First-principles data

Compound, System, Theory, Remark, "Reaction energy relative to the separated reactants, at the most favorable site found [eV]"
"Si(111), with one Cl on each top Si atom", "etch step (*Si)2SiCl2 + F(g) → (*Si)SiCl2F + *Si• (F• breaking the Si-Si back bond; once the site has reacted with 1 Cl2), 1.15 nm² cell", r2SCAN+rVV10, not checked against measurements; an adsorbed atom starts beneath the surface; includes the strain of a crowded layer, -5.04